Computed values

With r2SCAN meta-GGA, we obtain for LaGa3O6 [Pnma] a formation energy of -2.43 eV/atom.